compound & symmetry & theory & cell volume per atom [Å³ per atom] \\
\hline
CaRh4O8 & R-3m & r²SCAN & 13 \\